{"compound": "Li₇Ag₂", "space_group": "P3̄1m", "method": "LDA", "remark": "doubtful: it includes the strain energy of another functional's geometry", "formation energy [eV per atom]": -0.1}
{"compound": "CsRb₂I₃Br₆", "space_group": "C2/m", "method": "PBEsol", "formation energy [eV per atom]": -1.1}